compound & space group & system & theory & remark & result \\
\hline
ordered Y$_2$Se$_{1.5}$S$_{0.5}$Te & No. 5 & - & DFT-PBEsol & - & v$_L$ (polycrystal) 3.909 km s⁻¹; polycrystalline shear wave velocity 2.177 km s⁻¹; Debye temperature from elastic wave velocities 231.2 K \\
V$_3$C (100) & No. 59 & 4.1 Å thick film & HISS & - & theoretical band gap E$_g$ 0.0 eV \\
ordered Ni$_2$Ge$_{0.5}$Si$_{0.5}$ & No. 99 & Pt$_\text{Ni}$ center (12-fold site), 1 of 16 replaced & SCAN+rVV10 & doubtful: it includes the strain energy of another functional's geometry & substitution energy E$_{sub}$ 0.1 eV \\
Li3Tl2Br5 & C2/m & - & DFT-PBEsol & - & harmonic mean of the directional hole effective masses 0.627 m₀; shear modulus (VRH average) 8.40 GPa; VRH-averaged elastic modulus E 22.13 GPa; ν$_{VRH}$ 0.318; v$_L$ (polycrystal) 2.465 km s⁻¹ \\
Ba2Ca2PBiO & I4mm & K substituting for Ba (6-fold site), 1 in 10 & DFT (r2SCAN) & - & unit-cell parameter a 4.766 angstrom; unit-cell parameter c 17.64 angstrom; average of the 6 shortest interatomic distances from the doping site 3.509 angstrom; volumetric strain based on volume per atom -0.292 % \\
PtGaGe & F-43m & (110) surface, 8.4 Å film & DFT (LDA) & - & work function Φ 5.1 eV \\
MnCo$_4$Ni$_4$ (100) & No. 139 & 7.4 Å thick film & hybrid DFT (HSE06) & - & work function Φ 4.0 eV \\
TaCu3Zn2 & P4/mmm & neutral Zn-on-Cu antisite (14-fold site), 24-atom cell, from the pure elements & SG4 & doubtful: it includes the strain energy of another functional's geometry & formation energy E$_f$ 0.1 eV \\
ordered InSe$_{0.5}$S$_{0.5}$ (110) & No. 31 & 3.8 Å thick film & DFT (r2SCAN) & - & surface formation energy 0.3 J m⁻² \\
Pd$_6$ZnSi (100) & No. 139 & 10.1 Å thick film & r²SCAN+rVV10 & doubtful: it includes the strain energy of another functional's geometry & surface formation energy 1.7 J m⁻² \\
AgRhF$_4$ & No. 14 & Pd$_\text{Rh}$ center, 1 of 4 replaced & DFT-PBEsol & - & net spin magnetic moment per cell 1 μB; largest on-site spin moment 0.538 μB \\
Cu2ZnI4 & P-42m & neutral Cu interstitial, 28-atom cell & DFT (r2SCAN) & - & net spin magnetic moment per cell 1 μB; largest on-site spin moment 0.150 μB \\
CdZn3S2Se2 & Cm & (010) surface, 7.9 Å film & hybrid DFT (HSE06) & - & CBM depth below vacuum 3.6 eV \\
ordered NbAs$_{0.5}$P$_{0.5}$ & No. 7 & Ti$_\text{Nb}$ center (next to 1 As and 5 P), 1 of 16 replaced & DFT-PBEsol & doubtful & substitution energy E$_{sub}$ 0.1 eV \\
ordered Al$_{0.375}$In$_{0.375}$Ga$_{0.25}$P$_{0.25}$As$_{0.75}$ & No. 8 & - & r²SCAN0 & doubtful: it includes the strain energy of another functional's geometry & energy relative to the composition-weighted average of In$_3$GaPAs$_3$ and Al$_3$GaPAs$_3$ in their P3m1 forms 0.678 meV per atom \\
Cu3AsS4 & I-42m & O substituting for S, 1 in 16 & hybrid DFT (HSE06) & doubtful: it includes the strain energy of another functional's geometry & substitution energy E$_{sub}$ -0.7 eV \\